Computed values

At the optB88-vdW//r2SCAN+rVV10 level, the reaction Cu(dmap)2 → C10H23CuN2O2* + H* (by C-H scission, with the H going to the surface's N; Cu(dmap)2 = bis(1-dimethylamino-2-propoxo)copper) on TiN (100), bare (1.78 nm² cell) (remark: r2SCAN+rVV10 missed its lab check on barriers; the adsorbed molecule has a nearly broken bond) shows an activation barrier (from the adsorbed state) of 1.47 eV.